A Hf atom (in Cl3Hf; bonded to 3 Cl, and to 2 F and O of the surface) of reacted HfCl4 (split into Cl3Hf (on F and O) and Cl (on Al)) on amorphous Al<sub>2</sub>O<sub>3</sub> with 7.2 F atoms/nm² (adsorbed at an areal density of 0.90/nm²) was studied in r2SCAN+rVV10 (remark: one small patch, and a learned potential made the glass; the surface is metastable, as it has a lower form; other products may be lower), where its shortest Hf-Cl bond distance equals 2.32 Å, its distance from Hf to its farthest bonded Cl neighbor equals 2.33 Å, its smallest r(Hf–F) to a substrate atom equals 2.20 Å, its distance from Hf to the farthest surface F atom bonded to it equals 2.26 Å, its Hf–O bond length to the surface equals 2.24 Å and its height h above the top non-H atom of the adsorbate-free slab equals 0.4 Å.

Within r2SCAN+rVV10, a Hf atom (in Cl3Hf; bonded to 3 Cl, and to O of the surface) of reacted HfCl4 (split into Cl3Hf (on O) and Cl (on Si)) on amorphous SiO<sub>2</sub> bearing 4.1 silicon-bound CH<sub>3</sub> groups per square nanometer (adsorbed at an areal density of 0.69/nm²) (remark: one small patch, and a learned potential made the glass; other products may be lower) is found to have a shortest Hf-Cl bond distance of 2.31 Å, a distance from Hf to its farthest bonded Cl neighbor of 2.33 Å, a Hf–O bond length to the surface of 1.89 Å and a height h above the top non-H atom of the adsorbate-free slab of 1.4 Å.

Within r2SCAN+rVV10, a Hf atom (in Cl3Hf; bonded to 3 Cl, and to 3 O of the surface) of the adsorbed product of the step O-H* + HfCl4 → O-HfCl3* + HCl on hydroxyl-covered β-Ga<sub>2</sub>O<sub>3</sub>(010) slab with 5.8 terminal and 5.8 bridging OH per nm² of surface (adsorbed at an areal density of 0.73/nm²) (remark: the product may have lower forms) is found to have a shortest Hf-Cl bond distance of 2.38 Å, a distance from Hf to its farthest bonded Cl neighbor of 2.44 Å, a smallest r(Hf–O) to a substrate atom of 2.04 Å, a distance from Hf to the farthest surface O atom bonded to it of 2.19 Å and a height h above the top non-H atom of the adsorbate-free slab of 0.3 Å.

A Hf atom (in Cl3Hf; bonded to 3 Cl, and to 3 O of the surface) of the adsorbed product of the step O-H* + HfCl4 → O-HfCl3* + HCl on hydroxylated monoclinic HfO2(-111), with 2.3 terminal OH and 2.3 bridging OH per nm² (coverage 0.76 per nm²) was studied in r2SCAN+rVV10 (remark: the product may have lower forms), where its shortest Hf-Cl bond distance equals 2.35 Å, its distance from Hf to its farthest bonded Cl neighbor equals 2.58 Å, its smallest r(Hf–O) to a substrate atom equals 2.00 Å, its distance from Hf to the farthest surface O atom bonded to it equals 2.22 Å and its height h above the top non-H atom of the adsorbate-free slab equals 0.6 Å.